DFT results

Formula & Space group & Case & Method & Result & observed \\
\hline
Cs2HgP4O12 & I-4 & - & r2SCAN+rVV10 & calculated band gap 3.5 eV & - \\
Tl2PtCl6 & Fm-3m & - & r2SCAN+rVV10 with independent particles and r2SCAN+rVV10's gap & electronic permittivity by independent particles 5.18; spread of the onset of absorption between polarisations 0.00 eV & - \\
Ba$_2$Sc$_2$Ge$_2$O & I4/mmm, tetragonal & - & r2SCAN+rVV10 & volume 24 Å³ per atom & - \\
PdAg$_5$CdIn & P4/mmm, tetragonal & - & r2SCAN & density 10.25 g/cm³; energy above competing phases 35 meV/atom; cohesive energy 2.87 eV/atom; states at Fermi level 0.30 per eV per atom & - \\
As$_2$Te$_2$Se & R$\bar{3}$m, rhombohedral & - & HSE06 & calculated band gap 0.8 eV & As2Te2Se (amorphous): optical gap = 1.2 eV (absorption gap extrapolated to 0 K) \\
K$_4$Li$_5$Au & I4/mmm, tetragonal & spin-unpolarized & r2SCAN & volume 39 Å³ per atom & - \\
Sr2Y4As3 & P-3m1 & pair: Sr Y & PET-MAD, in a cluster expansion on structures that the potential relaxed and DFT didn't & disordering temperature by a learned potential's cluster expansion 2852 K; share of antisites at 1000 K by a learned potential's cluster expansion 5.3 %; ordering energy by a learned potential's cluster expansion 130 meV per atom & - \\
lanthanum tantalum oxynitride (LaTaON$_2$) & Pm, monoclinic & - & r2SCAN & volume 14 Å³ per atom & - \\